[transition-state theory on HSE06-D3(BJ)//r2SCAN+rVV10] H/Si(001)-(2×1) with unrebonded SB-type steps, reaction Si2H6(g) + H* → Si2H5* + H2(g) (exchange with a surface group; the molecule's Si atom gives one of its own H atoms to the leaving group, and takes the surface's) at a surface Si atom at a step's edge, slab model with a 4.73 nm² lateral cell (remark: not checked against measurements): log10 of the reaction rate per free site in s⁻¹ from the gas at 1 Torr and 400 °C = -8.9, log10 of the reaction rate per free site in s⁻¹ from the gas at 1 Torr and 600 °C = -5.9, log10 of the reaction rate per free site in s⁻¹ from the gas at 1 Torr and 800 °C = -3.9, log10 of the reaction rate per free site in s⁻¹ from the gas at 1 Torr and 1000 °C = -2.6, common logarithm of the rate constant in s⁻¹ for the adsorbed reactant to cross the barrier at 400 °C = -1.8, common logarithm of the rate constant in s⁻¹ for the adsorbed reactant to cross the barrier at 600 °C = 1.7